Computed values

We ran HSE06 on B1 YbTe and found that its calculated band gap Eg is 0.95 eV. When it is measured, the band gap is 2.0 eV.
When the potassium lanthanum actinium telluride K2LaAcTe4 [P2/m] is calculated with r2SCAN+rVV10, the average Bader volume of K is 22.8 Å3, the average Bader volume of La is 24.1 Å3, the average Bader volume of Ac is 27.5 Å3 and the average Bader volume of Te is 54.9 Å3.